Calculated properties

Formula	Symmetry	Case	Theory	Remark	Result
MgLa2Y	P4mm	+1.6% biaxial strain in the (001) plane, other dimensions held	DFT-HSE06	-	average DOS within approximately ±0.2 eV of the Fermi level 1.037 states/eV per atom; ⟨vF⟩ 2.969 10⁵ m/s; E(ε) − E(0) 3.658 meV per atom; ⟨σ∥⟩ (tension positive) 1.076 GPa
tetragonal CaAl3Au4	#123	on the lattice of CaMg3Au4	BEEF-vdW	-	average DOS within approximately ±0.2 eV of the Fermi level 0.394 states/eV per atom
tetragonal WRh	#123	-	PBEsol+SOC	-	average DOS within approximately ±0.2 eV of the Fermi level 0.502 states/eV per atom
monoclinic WP2	#12	+3% biaxial strain in the (100) plane, other dimensions held	DFT-r2SCAN	-	average DOS within approximately ±0.2 eV of the Fermi level 0.295 states/eV per atom; E(ε) − E(0) 35.87 meV per atom; ⟨σ∥⟩ (tension positive) 12.12 GPa
monoclinic InGa2BSb4	#6	+1% biaxial strain in the (001) plane	WC	doubtful: the average over energy may be far from the value at the Fermi level itself, and can even change the other way	average DOS within approximately ±0.2 eV of the Fermi level 0.051 states/eV per atom
tetragonal ZrPbTe	#129	on the lattice of ZrGeTe	DFT-PBEsol	-	average DOS within approximately ±0.2 eV of the Fermi level 0.311 states/eV per atom
rhombohedral VFeF6	#148	-	optB88-vdW	-	average DOS within approximately ±0.2 eV of the Fermi level 0.618 states/eV per atom; spin polarization ratio near the Fermi energy -100 %; largest atomic spin magnetic moment 3.854 μB
CoCuPd8	Cmmm	-	DFT-HSE06	-	average DOS within approximately ±0.2 eV of the Fermi level 0.507 states/eV per atom; spin polarization ratio near the Fermi energy -62.15 %; largest atomic spin magnetic moment 2.555 μB